Computed values

formula; space group; functional; theoretical electronic band gap [eV]
CoMg; Pm-3m; optPBE-vdW; 0.0